Q: What does PBEsol give for the neutral point defect Ti_{i} in orthorhombic Cd2SnO4 (supercell size: 28 atoms, reference: pure elements)?
A: The formation energy is 1.0 eV.

Task: estimate the PBEsol result for the neutral point defect V_{B} in W2RuB2 (P4/mbm, no. 127) (supercell size: 30 atoms, reference: pure elements).
Answer: formation energy 2.4 eV

Q: What does LDA give for a neutral H interstitial in WTiSn2S8 (C2/m) (24-atom cell, from the pure elements) (remark: doubtful: it includes the strain energy of another functional's geometry)?
A: The formation energy is 1.9 eV.

Q: What does HSE06 give for a neutral O vacancy in Ca2LaFeO6 (R-3) (40-atom cell, from the pure elements) (remark: not the ground state; doubtful: it includes the strain energy of another functional's geometry)?
A: The formation energy is 0.5 eV.

Task: estimate the r2SCAN result for the neutral point defect V_{Ni} (next to 6 Al and 4 Ni) in CaNi5Al7 (Imm2, no. 44) (supercell size: 26 atoms, reference: pure elements).
Answer: formation energy 2.0 eV

Task: estimate the HSE06 result for the neutral point defect W_{Ni} (site 3 of 3) in WNi7 (P-6m2, no. 187) (24-atom cell, W-rich growth conditions) (remark: doubtful: it includes the strain energy of another functional's geometry).
Answer: formation energy 0.7 eV

Q: What does HSE06 give for the neutral point defect V_{Au} (site 1 of 4) in Au8Cu4Bi (C2/m, no. 12) (supercell size: 26 atoms, reference: pure elements) (remark: doubtful: it includes the strain energy of another functional's geometry)?
A: The formation energy is 0.6 eV.

Task: estimate the HSE06 result for the neutral point defect V_{Ge} in Ca2GeP2 (Cmc2_1, no. 36) (supercell size: 30 atoms, reference: pure elements) (remark: doubtful: it includes the strain energy of another functional's geometry).
Answer: formation energy 1.5 eV

Task: estimate the HSE06 result for the neutral point defect Zr_{Hf} in Co6Hf2ZrSi6 (C2/m, no. 12) (supercell size: 30 atoms, reference: pure elements) (remark: doubtful: it includes the strain energy of another functional's geometry).
Answer: formation energy -0.3 eV

Q: What does PBEsol give for a neutral In vacancy in SrY3In4 (P4/mmm) (32-atom cell, from the pure elements) (remark: doubtful)?
A: The formation energy is 1.5 eV.

Task: estimate the r2SCAN+SOC result for the neutral point defect H_{i} in SrZn3Ga9 (P-1, no. 2) (supercell size: 26 atoms, reference: pure elements) (remark: doubtful: it includes the strain energy of another functional's geometry).
Answer: formation energy 0.3 eV

Q: What does LDA give for a neutral Zn-on-Sc antisite in ScZn2 (P6/mmm) (36-atom cell, Sc-rich)?
A: The formation energy is 2.1 eV.

Task: estimate the MACE-MPA-0 (machine-learned potential) result for a neutral P-on-Al antisite (site 3 of 6) in Al3PAs2 (Pm) (48-atom cell, from the pure elements).
Answer: formation energy 2.1 eV

Task: estimate the HSE06 result for the neutral point defect V_{Pt} (5-fold site) in Zr2Pt3NiSi4 (P-4m2, no. 115) (supercell size: 40 atoms, reference: pure elements) (remark: doubtful: it includes the strain energy of another functional's geometry).
Answer: formation energy 4.0 eV

Task: estimate the r2SCAN result for the neutral point defect V_{Ni} in Ti2Ni (I4/mcm, no. 140) (24-atom cell, Ni-rich growth conditions).
Answer: formation energy 2.1 eV

Q: What does PBEsol give for the neutral point defect Te_{Pb} (site 2 of 3) in MgPb3Se2Te2 (R3m, no. 160) (supercell size: 32 atoms, reference: pure elements)?
A: The formation energy is 1.9 eV.

Task: estimate the r2SCAN result for the neutral point defect V_{Ge} in SnHfGe2O7 (C2, no. 5) (supercell size: 33 atoms, reference: pure elements) (remark: doubtful: two programs disagree under PBEsol).
Answer: formation energy 2.6 eV

Q: What does r2SCAN give for the neutral point defect Si_{Pd} (3-fold site) in Ru3PtPd2Si3 (Pm, no. 6) (supercell size: 36 atoms, reference: pure elements) (remark: doubtful: the cell, or its vacuum, may be too small for this result)?
A: The formation energy is -0.1 eV.

Task: estimate the r2SCAN+SOC result for the neutral point defect Mo_{Se} (site 2 of 5) in a sheet of NbMo4SSe9 (supercell size: 30 atoms, reference: pure elements) (remark: doubtful: it includes the strain energy of another functional's geometry).
Answer: formation energy 4.0 eV

Task: estimate the r2SCAN result for the neutral point defect V_{Te} in Y4C2Te (P2_1/m, no. 11) (supercell size: 28 atoms, reference: pure elements).
Answer: formation energy 4.1 eV

Q: What does LDA give for the neutral point defect Ga_{Al} (site 3 of 3) in InGa2Al3Sb6 (Pm, no. 6) (supercell size: 48 atoms, reference: pure elements) (remark: doubtful: it includes the strain energy of another functional's geometry)?
A: The formation energy is 0.1 eV.

Q: What does vdW-DF3-opt1 give for the neutral point defect V_{Ga} (3-fold site) in YGa6 (P4/nbm, no. 125) (28-atom cell, Ga-rich growth conditions) (remark: doubtful: it includes the strain energy of another functional's geometry)?
A: The formation energy is 1.1 eV.

Q: What does PET-MAD-S 1.6 (machine-learned potential) give for the neutral point defect F_{i} in Si3C2Ge (P-4m2, no. 115) (supercell size: 48 atoms, reference: pure elements) (remark: doubtful: the cell, or its vacuum, may be too small for this result)?
A: The formation energy is -1.3 eV.

Task: estimate the r2SCAN result for the neutral point defect V_{P} (next to 2 Ga and 2 In) in InGa3P2As2 (Pmm2, no. 25) (supercell size: 32 atoms, reference: pure elements).
Answer: formation energy 3.1 eV

Task: estimate the vdW-DF-C09 result for the neutral point defect V_{Ag} (site 1 of 3) in MgAg3 (C2/m, no. 12) (32-atom cell, Ag-rich growth conditions) (remark: doubtful: it includes the strain energy of another functional's geometry).
Answer: formation energy 1.3 eV

Task: estimate the PET-OMat-S (machine-learned potential) result for the neutral point defect V_{Mn} in MnAu5In (P4/mmm, no. 123) (supercell size: 28 atoms, reference: pure elements).
Answer: formation energy 0.3 eV

Task: estimate the HSE06 result for a neutral Mn-on-Sc antisite in ScMnRuSi2 (I-4m2) (25-atom cell, from the pure elements) (remark: doubtful: it includes the strain energy of another functional's geometry).
Answer: formation energy 2.4 eV

Q: What does WC give for a neutral Sr vacancy (16-fold site) in Sr5Al6 (P-6m2) (33-atom cell, Al-rich) (remark: doubtful: it includes the strain energy of another functional's geometry)?
A: The formation energy is 1.0 eV.

Q: What does PBEsol give for the neutral point defect Al_{Co} in CoAl3 (P6_3/mmc, no. 194) (32-atom cell, Al-rich growth conditions)?
A: The formation energy is 2.3 eV.

Q: What does HSE06+D3(BJ) give for the neutral point defect V_{S} (site 3 of 3) in TiSn3S6Se2 (P-3m1, no. 164) (supercell size: 36 atoms, reference: pure elements) (remark: doubtful: it includes the strain energy of another functional's geometry)?
A: The formation energy is 1.8 eV.

Task: estimate the HSE06 result for the neutral point defect W_{Te} (site 2 of 2) in W2MoSe2Te4 (P-6m2, no. 187) (supercell size: 36 atoms, reference: pure elements) (remark: doubtful: it includes the strain energy of another functional's geometry).
Answer: formation energy 5.1 eV

Task: estimate the r2SCAN result for a neutral Li interstitial in SnGe6Si9 (Pm) (32-atom cell, from the pure elements).
Answer: formation energy 0.2 eV